According to r²SCAN+rVV10, the band of the O-H stretch of OH bonded to Si (3 modes per cell) at the reacting site after the step O-H* + HfCl4 → O-HfCl3* + HCl on OH/Si(111) at 1 ML coverage (one OH atop each surface Si) (lateral cell size 1.2 nm²) (remark: an idealized termination; the product may have lower forms) has a harmonic band position averaged over modes with intensities as weights of 3772 cm⁻¹, a ν_anh (Morse estimate) of 3583 cm⁻¹ and a harmonic wavenumber with deuterium substituted for hydrogen of 2747 cm⁻¹.
According to r²SCAN+rVV10, Sn(NMe2)4 adsorbed on amorphous HfO2 with 6.7 F per nm² (coverage 0.84 per nm², intact) (remark: one small patch, and a learned potential made the glass; the surface is metastable, as it has a lower form) has a shortest adsorbate–surface N–Hf distance of 2.46 Å, a largest Δr(Sn–N) upon adsorption of 0.098 Å, a largest Δr(C–N) upon adsorption of 0.040 Å and a largest Δr(C–H) upon adsorption of -0.014 Å.
According to r2SCAN, ScN (space group Fm-3m) (shear plane (111), shear direction [11-2], remaining stresses zero) (remark: past the first instability in r2SCAN) has a d_min(Sc–N) at peak stress (neighbor pairs of the unstrained lattice) of 1.99 Å and a longest Sc-N distance at maximum stress among pairs that are neighbours in the undeformed lattice of 2.65 Å.
According to HSE06 on r²SCAN geometries, an In atom (bonded to 6 O; 2.72 Å from the defect) at interstitial H (charge +1; as a hydroxyl; nearest metals In at 2.4 Å, In at 2.6 Å, In at 2.7 Å, In at 2.8 Å and In at 3.1 Å) in a-In–Ga–Zn–O with cation ratio In:Ga:Zn = 10:1:1 (remark: such values missed their lab check, which had only other elements; a learned potential made the glass; the sign means little, as η is near 1) has a ¹¹⁵In quadrupolar coupling constant C_Q of -266 MHz.
According to DD-PBE0 on HSE06 geometries, Al at the Si position paired with Al at the Si position in 4H-SiC (4H polytype, charge -1, spin 1/2, on the hexagonal site of Si and the hexagonal site of Si, about Cs symmetry, nucleus: Al with 4 C at 1.96 to 2.01 Å, part of the defect, 2.0 Å from the atom with the most spin, mean of 2 alike) has an aluminum-27 nuclear quadrupole coupling eQV_zz/h of 7.65 MHz and a spin density integrated over the atom's Voronoi cell of 0.028 electrons.
At the r2SCAN level, Hf at the Al position paired with Ti at the Al position in AlN (lowest-energy configuration for each charge state) (remark: not checked against measurements) shows a relaxation volume in charge state +1 with the Fermi level at the valence band maximum of 12.0 Å^3, a V_rel (q = +1, E_F = CBM) of 18.8 Å^3, a change in formation energy per unit tensile biaxial strain in the (001) plane for charge state +1 with the Fermi level at the valence band maximum of -262 meV/%, a strain derivative of the defect formation energy for uniaxial stress along [100] (tensile strain positive), charge state +1, E_F at the VBM, minimum over defect orientations of -107 meV/% and a formation energy change per unit tensile strain under [100] uniaxial stress, highest value over orientations, q = +1, E_F at the valence band maximum of -87 meV/%.
According to r²SCAN on HSE06 geometries, a substitutional Al atom paired with a substitutional N atom in diamond (C) (charge -1, spin 1/2, about Cs symmetry, nucleus: N with 2 C at 1.41 Å and 1 Al at 1.71 Å, part of the defect, 1.99 Å from the atom with the most spin) (remark: in a test radical the isotropic part was over 25% off the all-electron value) has a ¹⁴N Fermi contact hyperfine constant of 113 MHz and a ¹⁴N anisotropic hyperfine constant b (A∥ = a + 2b) of 10.9 MHz.
At the PBEsol level, adsorbed Pd cluster of size n = 3 on an isolated MoS2 monolayer with a 1/16 fraction of S vacancies in its top S plane (lowest-lying isomer found, unreacted with the support) (remark: the same calculation in r2SCAN+rVV10 missed its lab check; a cluster fell apart in this method; the flat form isn't level) shows a per-atom energy with the bulk metal as zero of 0.95 eV and an E_b/n relative to isolated gas-phase atoms (positive = bound) of 3.49 eV.
At the r²SCAN molecular dynamics level, a recoiling Sb atom in GaSb (space group F-43m) (bonded to 4 Ga, 144-atom cell at 0 K, kicked along [1 0.08 0.09], 55° from pointing at a bonded neighbour, on a line that passes 1.6 Å from the Ga atom 4.8 Å ahead, one trajectory after a recoil of 13.1 eV) shows a distance of the primary knock-on atom (PKA) from its initial position at 76.78 fs of 2.68 Å, a distance of the primary knock-on atom (PKA) from its initial position at 116.12 fs of 3.41 Å, a distance of the primary knock-on atom (PKA) from its initial position at 176.12 fs of 3.75 Å, a distance of the primary knock-on atom (PKA) from its initial position at 258.62 fs of 3.57 Å, a distance of the primary knock-on atom (PKA) from its initial position at 386.12 fs of 3.69 Å and a distance of the primary knock-on atom (PKA) from its initial position at 573.62 fs of 2.84 Å.
According to PBEsol, the band of the rock of NH2 bonded to Si (mixed with the bend of CH bonded to two C and Ru; 2 modes per cell) at the reacting site after the step N-H* + RuCp2 → N-Ru(C5H5)* + CpH on NH2/NH-terminated β-Si3N4(0001) (6.0 NH2 nm⁻², 6.0 NH nm⁻²) (lateral cell size 1.5 nm²) (remark: not checked against measurements; the product may have lower forms; rough, from few k-points) has an IR intensity per cell summed over both in-plane directions of 280 km/mol.
According to r²SCAN+rVV10//rev-vdW-DF2, CH3OH on Ru(10-15) with 1.2 chd nm⁻² preadsorbed (1.69 nm² cell, chd: 1,3-cyclohexadiene) (remark: the same calculation in rev-vdW-DF2 missed its lab check on clean surfaces; the clean surface's cell may differ in width) has a change in adsorbate binding energy from the clean surface (positive = weakened, negative = strengthened) of 0.25 eV.
According to DD-PBE0 on HSE06 geometries, a substitutional Cu atom in Ge (at the measured lattice, charge 0, spin 1/2, about Cs symmetry, nucleus: Ge with 4 Ge at 2.45 to 2.48 Å, 3.95 Å from the atom with the most spin, mean of 2 alike) (remark: probably depends on the cell's size; sensitive to the k-mesh) has a spin density integrated over the atom's Voronoi cell of 0.014 electrons.
At the HSE06 on r²SCAN+rVV10 geometries level, a free-standing (100) film of 6 cation layers cut from polar orthorhombic (Pca21) ZrO2 (polar axis c, with 2 HCl taken up on each face per 26 Å² cell) (remark: not checked against measurements; the bare film is only metastable; sensitive to the arrangement of H) shows an ionization energy shift with respect to the bare film (referenced to the bulk band edge, average of both faces) of 1.06 eV.
According to rev-vdW-DF2, the reaction Cu(hfac)(cod)* + O* → Cu(hfac)* + cyclo[CH(O)CH2CH2CHCHCH2CH2CH]* on Cu(111) (cod: 1,5-cyclooctadiene, hfac: hexafluoroacetylacetonate) (remark: the saddle is only one stage's, and another may be higher; the barrier may be far too high, as the path may not begin at the reactant's lowest pose; DFT didn't follow the whole path) has a d_TS(Cu-C), breaking bond of 2.10 Å, a C-O separation at the saddle point for the nascent bond of 1.96 Å, a magnitude of the imaginary frequency at the transition state in the rigid-slab approximation of 396 cm⁻¹, a net adsorbate charge at the transition state from Bader analysis of -1.64 e and a zero-point energy correction to the forward activation energy of -0.13 eV.
According to PW6B95-D3(BJ)//ωB97X-D3(BJ), the reaction of SiBr4 with (CH3)3CNH2 to form SiBr3NHC(CH3)3 and HBr in the gas phase has a ΔH_r(T = 298 K) of 4.2 kJ/mol.
According to transition-state theory with Eckart tunneling on CCSD(T)//ωB97X-D3(BJ), the gas-phase protolysis WH2Cl3 + H2 → WH3Cl2 + HCl (remark: the same calculation in ωB97M-V missed its lab check on rates; a structure keeps a stray imaginary mode; strong spin-orbit coupling is left out; its basis overbinds saddles with such heavy atoms, so the barrier is probably too low) has a log₁₀ of the rate coefficient in cm³ molecule⁻¹ s⁻¹ at 100 °C in the high-pressure limit of -26.4, a log₁₀ of the rate coefficient in cm³ molecule⁻¹ s⁻¹ at 200 °C in the high-pressure limit of -23.5, a log₁₀ of the rate coefficient in cm³ molecule⁻¹ s⁻¹ at 300 °C in the high-pressure limit of -21.6 and a log₁₀ of the rate coefficient in cm³ molecule⁻¹ s⁻¹ at 400 °C in the high-pressure limit of -20.2.